{"formula": "amorphous oxide of In and Ga in the atomic ratio 1:1", "case": "Ga atom (bonded to 5 O; 2.96 Å from the defect) at interstitial H (charge -1; as a hydroxyl; nearest metals In at 2.5 Å, In at 2.5 Å, In at 2.6 Å, In at 2.8 Å and Ga at 3.0 Å)", "xc": "DFT (r2SCAN)", "remark": "not checked against measurements; a learned potential made the glass; metals trap two of the electrons, and in HSE06 such forms are almost never as stable as charge +1; includes a lasting rearrangement of the glass; without the cell's charged background, about 0.2 eV higher per unit of positive charge; with the core hole its sign may differ", "Ga 1s BE shift (initial state only) vs. mean Ga BE of the defect-free film [eV]": -0.24, "initial-state gallium 1s core-electron binding energy minus that of the same atom without the defect [eV]": -0.11}